| Crystal | System | Method | Remark | Result |
|---|---|---|---|---|
| ferroelectric o-phase (Pca21) Hf0.5Zr0.5O2 (001) layer between two grounded Ti-terminated TiB2 (0001) contacts | tFE = 8 cation layers, ordered alloy, TiB2 (AlB2 type) strained to match the FE, single domain, abrupt electrode/FE interfaces, P = 0 for cubic fluorite | RPBE on r²SCAN+rVV10 geometries | the same calculation in HSE06 missed its lab check; a band edge is near the Fermi level in r2SCAN+rVV10, so carriers may spill into the film; electrons in the film probably pin an interface's barrier | electron injection barrier at the electrode to which the polarization points 0.11 eV |
| zero-bias MIM junction of FE Hf0.5Zr0.5O2(111) (Pca2_1) with Ru(0001) on both sides | 6 cation planes thick, ordered alloy, hcp Ru strained to fit the film, abrupt single-domain model, polarization counted from cubic fluorite, with Mg in place of all the outermost cations and 1 O removed for each outermost cation at its top interface, polarized toward the top interface | LDA on r²SCAN+rVV10 geometries | the same calculation in HSE06 missed its lab check | electron injection barrier at the electrode from which the polarization points away 1.41 eV; electron injection barrier at the electrode to which the polarization points 1.91 eV; Schottky barrier for holes ΦBp (P away from the contact) 2.48 eV; hole Schottky barrier height with polarization pointing toward the interface 1.97 eV |